Simulation summary

[r2SCAN] WCo3 in P-6m2, #187: mean Bader charge (W) = 0.17 e, mean Bader charge (Co) = -0.06 e
[r2SCAN] V2NiSi in P4/mmm, #123: mean Bader charge (V) = 0.74 e, mean Bader charge (Ni) = -0.83 e, mean Bader charge (Si) = -0.64 e
[r2SCAN] δ-Pu: mean Bader charge (Pu) = 0.00 e
[r2SCAN+rVV10] Tl2MnGeTe4 in I-42m, #121: mean Bader charge (Tl) = 0.48 e, mean Bader charge (Mn) = 0.95 e, mean Bader charge (Ge) = 0.43 e, mean Bader charge (Te) = -0.59 e
[r2SCAN+rVV10] RbIn2UBr8 in P2/m, #10: mean Bader charge (Rb) = 0.85 e, mean Bader charge (In) = 0.95 e, mean Bader charge (U) = 2.18 e, mean Bader charge (Br) = -0.62 e
[r2SCAN] Er6Cu16Al7 in Fm-3m, #225: mean Bader charge (Er) = 1.43 e, mean Bader charge (Cu) = -1.00 e, mean Bader charge (Al) = 1.09 e
[r2SCAN] V5As4 in I4/m: mean Bader charge (V) = 0.85 e, mean Bader charge (As) = -1.06 e
[r2SCAN+rVV10] C10H8CdCl2N2 in C2/c, #15: mean Bader charge (N) = -1.33 e, mean Bader charge (H) = 0.10 e, mean Bader charge (Cd) = 1.24 e, mean Bader charge (C) = 0.20 e, mean Bader charge (Cl) = -0.69 e
[r2SCAN+U] α-LiVO(PO4): mean Bader charge (Li) = 0.92 e, mean Bader charge (V) = 2.25 e, mean Bader charge (P) = 3.89 e, mean Bader charge (O) = -1.41 e
[r2SCAN] Sr2Ga3Ge in Pmm2, #25: mean Bader charge (Sr) = 1.37 e, mean Bader charge (Ga) = -0.57 e, mean Bader charge (Ge) = -1.05 e
[r2SCAN+U] Ba3FeNb2O9 in C2/m, #12: mean Bader charge (Ba) = 1.59 e, mean Bader charge (Fe) = 1.52 e, mean Bader charge (Nb) = 2.80 e, mean Bader charge (O) = -1.32 e
[r2SCAN] NbNi2Ir in Pmmn, #59: mean Bader charge (Nb) = 1.44 e, mean Bader charge (Ni) = -0.20 e, mean Bader charge (Ir) = -1.04 e
[r2SCAN] CaNiAsH2 in P63/mmc, #194: mean Bader charge (Ca) = 1.46 e, mean Bader charge (Ni) = 0.00 e, mean Bader charge (As) = -0.68 e, mean Bader charge (H) = -0.39 e
[r2SCAN+rVV10] C10H12Nd2O14 in P-1, #2: mean Bader charge (Nd) = 2.35 e, mean Bader charge (H) = 0.26 e, mean Bader charge (C) = 1.02 e, mean Bader charge (O) = -1.29 e
[r2SCAN] Cu3Si in P63/mmc, #194: mean Bader charge (Cu) = -0.02 e, mean Bader charge (Si) = 0.06 e
[r2SCAN] BaNiH6 in R-3m, #166: mean Bader charge (Ba) = 1.57 e, mean Bader charge (Ni) = 0.37 e, mean Bader charge (H) = -0.32 e
[r2SCAN+rVV10] ZnC4N2S4O8F12 in P21/c, #14: mean Bader charge (Zn) = 1.50 e, mean Bader charge (C) = 1.93 e, mean Bader charge (N) = -1.80 e, mean Bader charge (S) = 3.28 e, mean Bader charge (O) = -1.36 e, mean Bader charge (F) = -0.66 e
[r2SCAN] KPbIF2 in Cmcm, #63: mean Bader charge (K) = 0.87 e, mean Bader charge (Pb) = 1.46 e, mean Bader charge (I) = -0.72 e, mean Bader charge (F) = -0.80 e
[r2SCAN] Ba3AgTa2O9 in C2/m, #12: mean Bader charge (Ag) = 1.06 e, mean Bader charge (Ba) = 1.61 e, mean Bader charge (Ta) = 2.95 e, mean Bader charge (O) = -1.31 e
[r2SCAN+rVV10] Fr6IBr5 in C2/m, #12: mean Bader charge (Fr) = 0.84 e, mean Bader charge (I) = -0.81 e, mean Bader charge (Br) = -0.84 e
[r2SCAN] Ni3InAs in Pmmn, #59: mean Bader charge (Ni) = -0.09 e, mean Bader charge (In) = 0.49 e, mean Bader charge (As) = -0.22 e
[r2SCAN+rVV10] CsAlP2SeS6 in C2, #5: mean Bader charge (Cs) = 0.85 e, mean Bader charge (Al) = 2.36 e, mean Bader charge (P) = 1.42 e, mean Bader charge (Se) = -0.27 e, mean Bader charge (S) = -0.96 e
[r2SCAN] Sr8Ca in I4/mmm, #139: mean Bader charge (Sr) = 0.16 e, mean Bader charge (Ca) = -1.26 e
[r2SCAN] GeO2 in Pna21, #33: mean Bader charge (Ge) = 2.54 e, mean Bader charge (O) = -1.27 e
[r2SCAN] Sc4PtGe3 in Pmm2, #25: mean Bader charge (Sc) = 1.55 e, mean Bader charge (Pt) = -1.99 e, mean Bader charge (Ge) = -1.41 e
[r2SCAN] LaTiAs in P4/nmm, #129: mean Bader charge (La) = 1.07 e, mean Bader charge (Ti) = 0.84 e, mean Bader charge (As) = -1.88 e
[r2SCAN+rVV10] BiAlCl6 in P21/c, #14: mean Bader charge (Bi) = 1.74 e, mean Bader charge (Al) = 2.46 e, mean Bader charge (Cl) = -0.70 e
[r2SCAN+U] ScHfV2O6 in P1, #1: mean Bader charge (Sc) = 2.09 e, mean Bader charge (Hf) = 2.66 e, mean Bader charge (V) = 1.75 e, mean Bader charge (O) = -1.38 e
[r2SCAN] Ni6Ga2H in Fm-3m, #225: mean Bader charge (Ni) = -0.11 e, mean Bader charge (Ga) = 0.45 e, mean Bader charge (H) = -0.25 e
[r2SCAN] CeGdAs in I4/mmm, #139: mean Bader charge (Ce) = 0.45 e, mean Bader charge (Gd) = 1.37 e, mean Bader charge (As) = -1.82 e
[r2SCAN] Ca5RhAg4 in P4/mmm, #123: mean Bader charge (Ca) = 1.32 e, mean Bader charge (Rh) = -1.60 e, mean Bader charge (Ag) = -1.25 e
[r2SCAN] TiAs2O7 in C2/c, #15: mean Bader charge (Ti) = 2.45 e, mean Bader charge (As) = 2.91 e, mean Bader charge (O) = -1.18 e